Crystal  System  Functional  Remark  Core-level In 3d binding-energy shift (relative to its element's mean in the defect-free film) [eV]
non-crystalline In-Zn oxide of metal composition In:Zn = 2:1  In atom (neighbours O at 2.11, 2.20, 2.20 and 2.23 Å; H at 1.80 Å; nearest metal In at 3.14 Å; 1.8 Å from the defect) at an O vacancy holding one H (charge +1; as H on metal; the missing O was bonded to 3 In and 1 Zn; nearest metals In at 2.3 Å, In at 2.4 Å, In at 2.4 Å, Zn at 2.7 Å and In at 2.9 Å)  HSE06 ΔSCF on r2SCAN geometries  not checked against measurements; a learned potential made the glass; the structure isn't a minimum in HSE06; includes a lasting rearrangement of the glass; without the cell's charged background, about 0.2 eV higher per unit of positive charge  0.13